Computed values

Within harmonic transition-state theory on RPBE//rev-vdW-DF2, the reaction cyclo[CCCHCHCHCH]* → cyclo[CCCCHCHCH]* + H* on Si/Ti-terminated C54-TiSi2(131) (axes a < b < c) is found to have a log10 of the forward rate coefficient in s⁻¹ at 200 °C of -0.5, a log10 of the forward rate coefficient in s⁻¹ at 300 °C of 1.9, a log10 of the forward rate coefficient in s⁻¹ at 400 °C of 3.6 and a common logarithm of the rate constant of the back reaction in s⁻¹ per site, at 300 °C and unit coverages of 5.8.

(CH3)2NNH2* dissociating to N(CH3)2* + NH2* on Mo(110) carrying 1.7 preadsorbed ethylbenzene per square nanometre (1.75 nm² cell, PhEt: ethylbenzene) was studied in harmonic transition-state theory on RPBE//rev-vdW-DF2 (remark: the search may have missed a lower arrangement of the layer; may be too fast, as any rise to the separated fragments isn't counted; the reactant is unbound in this method, so this means little), where its log10 of the forward rate coefficient in s⁻¹ at 200 °C equals 9.1, its log10 of the forward rate coefficient in s⁻¹ at 300 °C equals 9.9 and its log10 of the forward rate coefficient in s⁻¹ at 400 °C equals 10.5.

the reaction Ir(CH2CHCH2)(CO)3* → Ir(CO)3* + CH2CHCH2* on Ir(211) precovered with 7.7 O per nm² (1.82 nm² cell) was studied in harmonic transition-state theory on r2SCAN+rVV10//rev-vdW-DF2 (remark: the same calculation in rev-vdW-DF2 missed its lab check on clean surfaces' barriers; an adsorbed state may be short-lived; it may split as it lands; the barrier may be too high, as the path starts above the reactants' lowest state; a lower path may have been missed; may be too fast, as any rise to the separated fragments isn't counted), where its log10 of the forward rate coefficient in s⁻¹ at 200 °C equals 3.9, its log10 of the forward rate coefficient in s⁻¹ at 300 °C equals 5.4 and its log10 of the forward rate coefficient in s⁻¹ at 400 °C equals 6.4.

Within harmonic transition-state theory on optB88-vdW//rev-vdW-DF2, the reaction SiH4(a) + Cl(a) → SiH3(a) + HCl(a) on Si-terminated (112) tetragonal MoSi2 precovered to 4.8 Cl per nm² (1.24 nm² cell) (remark: the same calculation in rev-vdW-DF2 missed its lab check on clean surfaces' barriers; the surface itself rearranges; the layer rearranges into a higher form than its reference, and a lower one may exist) is found to have a log10 of the forward rate constant in s⁻¹ at 200 °C, per site at unit coverages of -3.0, a log10 of the forward rate constant in s⁻¹ at 300 °C, per site at unit coverages of -0.4, a log10 of the forward rate constant in s⁻¹ at 400 °C, per site at unit coverages of 1.5 and a common logarithm of the rate constant of the back reaction in s⁻¹ per site, at 300 °C and unit coverages of 5.0.

the reaction Ru(acac)2(CO)2* → Ru(acac)2(CO)* + CO* on Ru(0001) precovered with 5.7 NH per nm² (1.59 nm² cell, acac: acetylacetonate) was studied in harmonic transition-state theory on optB88-vdW//rev-vdW-DF2 (remark: the same calculation in rev-vdW-DF2 missed its lab check on clean surfaces' barriers; may be too fast, as any rise to the separated fragments isn't counted), where its log10 of the forward rate coefficient in s⁻¹ at 200 °C equals 9.8, its log10 of the forward rate coefficient in s⁻¹ at 300 °C equals 10.2 and its log10 of the forward rate coefficient in s⁻¹ at 400 °C equals 10.5.

Within harmonic transition-state theory on rev-vdW-DF2, the reaction BH3* → BH2* + H* on Rh(211) precovered with 1.7 hfac per nm² (1.78 nm² cell, hfac: hexafluoroacetylacetonate) (remark: this method missed its lab check on clean surfaces' barriers; the layer has a lower arrangement that the search missed; the search may have missed a lower arrangement of the layer) is found to have a log10 of the forward rate coefficient in s⁻¹ at 200 °C of 11.5, a log10 of the forward rate coefficient in s⁻¹ at 300 °C of 12.0, a log10 of the forward rate coefficient in s⁻¹ at 400 °C of 12.3 and a common logarithm of the rate constant of the back reaction in s⁻¹ per site, at 300 °C and unit coverages of 7.6.

splitting of chemisorbed CH2CHCH into adsorbed CHCHCH and a hydrogen adatom on Al-terminated Ni2Al3(10-11) was studied in harmonic transition-state theory on rev-vdW-DF2 (remark: this method missed its lab check on barriers), where its log10 of the forward rate coefficient in s⁻¹ at 200 °C equals 3.0, its log10 of the forward rate coefficient in s⁻¹ at 300 °C equals 4.8, its log10 of the forward rate coefficient in s⁻¹ at 400 °C equals 6.1 and its common logarithm of the rate constant of the back reaction in s⁻¹ per site, at 300 °C and unit coverages equals 1.5.

Within harmonic transition-state theory on RPBE//rev-vdW-DF2, Al(acac)I2(ads) → AlI2(ads) + acac(ads) on NiAl(100) with Al termination (acac: acetylacetonate) (remark: a lower path, on which other bonds change too, may exist; only an estimate, as no saddle converged) is found to have a log10 of the forward rate coefficient in s⁻¹ at 200 °C of 3.4, a log10 of the forward rate coefficient in s⁻¹ at 300 °C of 5.1, a log10 of the forward rate coefficient in s⁻¹ at 400 °C of 6.3 and a log10 of the probability of reaction per surface impingement from the gas at 300 °C of -0.1.

the reaction HfCpCl3* + H* → HfCl3* + CpH* on Hf/N-terminated HfN(100) was studied in harmonic transition-state theory on rev-vdW-DF2 (remark: this method missed its lab check on barriers; the saddle is only one stage's, and another may be higher; DFT didn't follow the whole path), where its log10 of the forward rate constant in s⁻¹ at 200 °C, per site at unit coverages equals -2.7, its log10 of the forward rate constant in s⁻¹ at 300 °C, per site at unit coverages equals 0.0, its log10 of the forward rate constant in s⁻¹ at 400 °C, per site at unit coverages equals 2.0 and its common logarithm of the rate constant of the back reaction in s⁻¹ per site, at 300 °C and unit coverages equals 10.1.

the reaction Cu(P(CH3)3)(acac)* → Cu(acac)* + P(CH3)3* on Al-terminated θ-CuAl2(001) precovered with 2.7 CH3CH(CH2)CH3 per nm² (1.83 nm² cell, acac: acetylacetonate) was studied in harmonic transition-state theory on rev-vdW-DF2 (remark: this method missed its lab check on clean surfaces' barriers; the surface itself rearranges; a bond is so stretched that an adsorbate may be little more than its pieces; the layer rearranges into a higher form than its reference, and a lower one may exist; an adsorbed state may be short-lived; it may split as it lands; the saddle has no imaginary mode on a rigid slab; the search may have missed a lower arrangement of the layer; may be too fast, as any rise to the separated fragments isn't counted; further bonds break past the saddle), where its log10 of the forward rate coefficient in s⁻¹ at 200 °C equals 2.5, its log10 of the forward rate coefficient in s⁻¹ at 300 °C equals 4.2 and its log10 of the forward rate coefficient in s⁻¹ at 400 °C equals 5.4.

Within harmonic transition-state theory on r2SCAN+rVV10//rev-vdW-DF2, the reaction Co(Cp)* + H* → Co* + CpH* on Co/Si-terminated CoSi2(110) (remark: the same calculation in rev-vdW-DF2 missed its lab check on barriers; the saddle is only one stage's, and another may be higher; DFT didn't follow the whole path) is found to have a log10 of the forward rate constant in s⁻¹ at 200 °C, per site at unit coverages of 3.0, a log10 of the forward rate constant in s⁻¹ at 300 °C, per site at unit coverages of 4.9, a log10 of the forward rate constant in s⁻¹ at 400 °C, per site at unit coverages of 6.3 and a common logarithm of the rate constant of the back reaction in s⁻¹ per site, at 300 °C and unit coverages of 0.8.

Within harmonic transition-state theory on optB88-vdW//rev-vdW-DF2, Cl transfer to the surface (Si2Cl6* → SiCl2SiCl3* + Cl*) on the Si-terminated NbSi2(10-12) slab with a preadsorbed I layer of 5.2 atoms nm⁻² (1.53 nm² cell) (remark: the same calculation in rev-vdW-DF2 missed its lab check on clean surfaces' barriers; DFT didn't follow the whole path; may be too fast, as any rise to the separated fragments isn't counted) is found to have a log10 of the forward rate coefficient in s⁻¹ at 200 °C of -0.9, a log10 of the forward rate coefficient in s⁻¹ at 300 °C of 1.3, a log10 of the forward rate coefficient in s⁻¹ at 400 °C of 2.8 and a decadic logarithm of the reactive sticking coefficient at 300 °C in the absence of blocking by the layer of -9.2.